DFT results

SnCuLa3S7 (space group No. 173), silver-on-copper substitution, substituted fraction x = 1/4
functional: DFT (r2SCAN)
energy of substitution: 0.44 eV

Pd2TlSe3 (space group P-3m1), Cu substituting for Pd (6-fold site), 1 in 12
functional: vdW-DF-C09
remark: doubtful: it includes the strain energy of another functional's geometry
energy of substitution: 0.87 eV

CaPd2Sb (space group Pnma), Ba substituting for Ca, 1 in 8
functional: r2SCAN+SOC
remark: doubtful: it includes the strain energy of another functional's geometry
energy of substitution: 0.18 eV

TiZrSe3Te (space group No. 156), hafnium-on-titanium substitution, substituted fraction x = 1/4
functional: PET-OMat-S (machine-learned potential)
remark: doubtful: it includes the strain energy of another functional's geometry
energy of substitution: -0.51 eV